First-principles data

- monolayer of SnS-type SnGeSe2 whose upper sublayer holds Ge and Se and whose lower sublayer holds Sn and Se, relaxed from a polar start: PBEsol (remark: not checked against measurements) cation effective charge over the full polar displacement 5.3 e
- 2D PbSnSeTe sheet with the SnS prototype structure, Sn and Te on the upper face and Pb and Se on the lower face, relaxed from a polar start: r2SCAN+rVV10 (remark: not checked against measurements) cation effective charge over the full polar displacement 5.6 e